compound	space group	method	result
RbHg2Cl5	P21/m	r2SCAN+rVV10	average Bader charge of Rb 0.89 e; average Bader charge of Hg 0.87 e; average Bader charge of Cl -0.53 e
CoP4	P21/c	DFT-r2SCAN	average Bader charge of Co 0.31 e; average Bader charge of P -0.08 e
Rb2KPuF6	P21/c	r2SCAN+U	average Bader charge of Rb 0.91 e; average Bader charge of K 0.89 e; average Bader charge of Pu 2.27 e; average Bader charge of F -0.83 e
CsIn2I3	C2/c	r2SCAN+rVV10	average Bader charge of Cs 0.80 e; average Bader charge of In 0.63 e; average Bader charge of I -0.69 e